Computed values

LiGa3SnP4 (space group P3m1); r2SCAN+rVV10; lattice thermal conductivity in its best direction at 300 K by the Boltzmann equation in r2SCAN: 14.34 W/(m K)
Al2H3F3 (space group P1), temperature: 300; r²SCAN; lattice thermal conductivity in its best direction at 300 K by the Boltzmann equation in r2SCAN: 22.65 W/(m K); mean lattice thermal conductivity with one isotope of each element at 300 K by the Boltzmann equation in r2SCAN: 18.56 W/(m K); share of the heat-carrying phonons' scattering that is by four-phonon collisions at 300 K by the Boltzmann equation in r2SCAN: 9.2 %; free path beyond which half of the heat is carried at 300 K by the Boltzmann equation in r2SCAN: 22.5 nm; lattice thermal conductivity along a at 300 K by the Boltzmann equation in r2SCAN: 21.72 W/(m K); lattice thermal conductivity along b at 300 K by the Boltzmann equation in r2SCAN: 18.31 W/(m K)
CsDySb2Te5 (space group Pnma), temperature: 300; r2SCAN+rVV10; lattice thermal conductivity in its best direction at 300 K by the Boltzmann equation in r2SCAN: 0.95 W/(m K); mean lattice thermal conductivity with one isotope of each element at 300 K by the Boltzmann equation in r2SCAN: 0.54 W/(m K); share of the heat-carrying phonons' scattering that is by four-phonon collisions at 300 K by the Boltzmann equation in r2SCAN: 11.0 %; free path beyond which half of the heat is carried at 300 K by the Boltzmann equation in r2SCAN: 7.6 nm; lattice thermal conductivity along a at 300 K by the Boltzmann equation in r2SCAN: 0.34 W/(m K); lattice thermal conductivity along b at 300 K by the Boltzmann equation in r2SCAN: 0.95 W/(m K)
K2CuVSe2S2 (space group P-1), temperature: 300; r²SCAN; lattice thermal conductivity in its best direction at 300 K by the Boltzmann equation in r2SCAN: 1.03 W/(m K); mean lattice thermal conductivity with one isotope of each element at 300 K by the Boltzmann equation in r2SCAN: 0.60 W/(m K); share of the heat-carrying phonons' scattering that is by four-phonon collisions at 300 K by the Boltzmann equation in r2SCAN: 15.0 %; free path beyond which half of the heat is carried at 300 K by the Boltzmann equation in r2SCAN: 10.3 nm; lattice thermal conductivity along a at 300 K by the Boltzmann equation in r2SCAN: 1.03 W/(m K); lattice thermal conductivity along b at 300 K by the Boltzmann equation in r2SCAN: 0.51 W/(m K)